compound  case  functional  remark  impurity-induced excess boundary resistance (resistance × area) [fΩ m²]  specific resistance [fΩ m²]  1 − T̄ (T̄ = mean electron transmission probability) [%]  Landauer conductance per unit cross-sectional area [×10¹⁵ S/m²]
Ta at the Σ19 (116)[1-10] symmetric tilt grain boundary in bcc Mo  substituting for Mo, 1.63 solute atoms per nm²  PBEsol + Landauer transport  the same calculation in r2SCAN missed its lab check on pure metals' clean boundaries; may not be converged  -0.035  0.785  49.9  0.6365